Simulation summary

According to r2SCAN+rVV10, MoWS2Se2 (#8) (+1.5% biaxial strain in the (100) plane) has a hole mass (harmonic mean over directions) of 0.706 m_e. According to optB88-vdW, GeSi5N8 (#82) (+4.5% biaxial strain in the (100) plane) (remark: doubtful) has a hole mass (harmonic mean over directions) of 1.391 m_e. According to PBE, Ruddlesden–Popper Ti2Sr3O7 (#139) (+1% biaxial strain in the (001) plane) has a hole mass (harmonic mean over directions) of 1.448 m_e, an energy relative to the unstrained cell of 2.064 meV/atom and a mean in-plane stress, positive in tension of 2.555 GPa. At the GFN1-xTB (tight binding) level, an ultrathin sheet of MoW2S3Se3 (+1% biaxial strain in its plane) (remark: doubtful) shows a hole mass (harmonic mean over directions) of 1.526 m_e. According to PBE, an ultrathin sheet of MoWSe3Te (+1.5% uniaxial strain in its plane, at right angles to a shortest lattice vector, other dimensions held) has a hole mass (harmonic mean over directions) of 0.551 m_e, an energy relative to the unstrained cell of 2.178 meV/atom and a uniaxial stress, positive in tension of 1.508 N/m. At the LDA level, ZnZrI6 (R3) (+4.5% shear strain between [11-20] and [1-100]) shows a hole mass (harmonic mean over directions) of 0.546 m_e, an energy relative to the unstrained cell of 2.546 meV/atom and a shear stress of 0.536 GPa. At the PBE+D3(BJ) level, SiCO4 (Cmmm) (remark: doubtful) shows a hole mass (harmonic mean over directions) of 1.670 m_e. At the PBE level, shcherbinaite (V2O5) (+1.5% biaxial strain in the (100) plane) shows a hole mass (harmonic mean over directions) of 4.375 m_e, an energy relative to the unstrained cell of 1.526 meV/atom and a mean in-plane stress, positive in tension of 1.150 GPa.